{"compound": "AlB2FeO6", "space_group": "R-3", "method": "r2SCAN+U", "quadrupole coupling size (O) [MHz]": 4.80, "highest NQR line (O) [MHz]": 1.40}
{"compound": "Ba2CaCoV2F14", "space_group": "C2/c", "method": "r2SCAN+U", "quadrupole coupling size (Ca) [MHz]": 3.18, "highest NQR line (Ca) [MHz]": 0.630, "field gradient Vzz (Co) [×10²¹ V/m²]": 8.42, "field gradient's asymmetry (Co)": 0.56, "quadrupole coupling size (Co) [MHz]": 85.5, "highest NQR line (Co) [MHz]": 17.7}
{"compound": "AlHf4P", "space_group": "P4/mcc", "method": "r2SCAN", "quadrupole coupling size (Al) [MHz]": 3.57, "highest NQR line (Al) [MHz]": 1.07, "field gradient Vzz (P) [×10²¹ V/m²]": 7.37, "field gradient's asymmetry (P)": 0.00}
{"compound": "Ba2CuGa6Ru", "space_group": "R-3m", "method": "r2SCAN", "quadrupole coupling size (Ru) [MHz]": 19.1, "highest NQR line (Ru) [MHz]": 5.73, "field gradient Vzz (Cu) [×10²¹ V/m²]": 2.27, "field gradient's asymmetry (Cu)": 0.00, "quadrupole coupling size (Cu) [MHz]": 12.1, "highest NQR line (Cu) [MHz]": 6.04}
{"compound": "Ba2LiN4Re", "space_group": "P21/m", "method": "r2SCAN", "quadrupole coupling size (Re) [MHz]": 152, "highest NQR line (Re) [MHz]": 43.1}
{"compound": "C12H12CoN10O2S2", "space_group": "P21/c", "method": "r2SCAN+rVV10", "quadrupole coupling size (O) [MHz]": 8.11, "highest NQR line (O) [MHz]": 2.23, "field gradient Vzz (S) [×10²¹ V/m²]": 21.2, "field gradient's asymmetry (S)": 0.07, "quadrupole coupling size (S) [MHz]": 35.5, "highest NQR line (S) [MHz]": 17.8}
{"compound": "Pd9InAl2", "space_group": "P4/mmm", "method": "r2SCAN", "quadrupole coupling size (Al) [MHz]": 0.469, "highest NQR line (Al) [MHz]": 0.141}
{"compound": "As3GeZr2", "space_group": "P-4m2", "method": "r2SCAN", "quadrupole coupling size (Ge) [MHz]": 97.0, "highest NQR line (Ge) [MHz]": 16.2}
{"compound": "EuKO9P3", "space_group": "P-6c2", "method": "r2SCAN", "quadrupole coupling size (Eu) [MHz]": 9.68, "highest NQR line (Eu) [MHz]": 2.90, "field gradient Vzz (P) [×10²¹ V/m²]": -7.68, "field gradient's asymmetry (P)": 0.86}
{"compound": "C5H6ClN3O", "space_group": "P21/c", "method": "r2SCAN+rVV10", "quadrupole coupling size (Cl) [MHz]": 66.1, "highest NQR line (Cl) [MHz]": 33.2}
{"compound": "Ir2ZnGe", "space_group": "P4/mmm", "method": "r2SCAN", "quadrupole coupling size (Ge) [MHz]": 3.24, "highest NQR line (Ge) [MHz]": 0.539}
{"compound": "orthorhombic GeNi", "method": "r2SCAN", "quadrupole coupling size (Ge) [MHz]": 30.1, "highest NQR line (Ge) [MHz]": 4.68}